Simulation summary

Crystal  Space group  Case  Theory  ΔV/V [%]
Li3BN2  P42/mnm  at 15 GPa  PBEsol  -14.67
trigonal AlGaN₂  P3m1, #156  pressure: 6 GPa  PBEsol  -2.845
Ga2AlN3  P3m1  at 20 GPa  r2SCAN  -8.020
trigonal In₄P₂AsSb  P3m1, #156  pressure: 2 GPa  r2SCAN  -3.212